DFT results

calcium zinc arsenide CaZn2As2 [P-3m1]
functional: strained cells' levels (r2SCAN, without spin-orbit coupling)
CBM deformation potential E_def: 6.8 eV

titanium tantalum carbide Ti4TaC4 [I4/m]
functional: r²SCAN
second-highest principal plasma energy divided by the highest: 1
solar absorptance of a flat surface: 48 %
luminous transmittance in daylight (10 nm film): 26 %
−Re(ε)/Im(ε) at a wavelength of 633 nm: 0.00
optical reflectance for 633 nm light: 54 %
reflectance difference between polarizations at 633 nm: 7 points

indium gallium oxide In3GaO6 [R3], temperature: 300
functional: r²SCAN
κ_L along c at 300 K (r2SCAN-BTE): 10.40 W/m·K

OsSbSe [P2_1/c], temperature: 300, mass of: Os, mass: 102.9
functional: Boltzmann equation in r2SCAN+rVV10, with Os's mass set to 102.9
directionally averaged κ_L at 300 K from the r2SCAN phonon BTE with one element's mass altered: 24.19 W/m·K
largest eigenvalue of κ_lat (r2SCAN, phonon BTE, T = 300 K, one element's mass altered): 25.15 W/m·K
minimum over directions of the lattice thermal conductivity κ_l at 300 K from r2SCAN Boltzmann transport with mass substitution on one element: 23.35 W/m·K
ratio of κ_ph along the most conductive direction to that along the least conductive at 300 K with one element assigned a different mass (Boltzmann transport, r²SCAN meta-GGA): 1.08
isotopically pure average lattice thermal conductivity at 300 K (r2SCAN, BTE, one element's mass changed): 25.63 W/m·K
average phonon linewidth-to-frequency ratio at 300 K from the r2SCAN Boltzmann transport equation with the mass of one element modified: 0.20 %

magnesium zinc telluride Mg3ZnTe4 [P-43m]
functional: r²SCAN
average volume per atom: 32.5 Å³ per atom

strontium gallium nitride Sr3Ga3N5 [P-1]
functional: G0W0 from r2SCAN, before the exciton
computed G0W0 band gap without excitonic effects: 2.76 eV

Li5AsSe4Br2 [Amm2]
functional: r2SCAN with independent particles and HSE06's gap, where absorption reaches 1 per μm
remark: by direct transitions alone, 0.33 eV above the indirect gap
E(α = 1 μm⁻¹): 2.46 eV

Zr6ON2 [Pnnm]
functional: r2SCAN with the coupling to phonons
electronic heat capacity coefficient γ_el (r2SCAN functional): 23.11 mJ/(mol K²)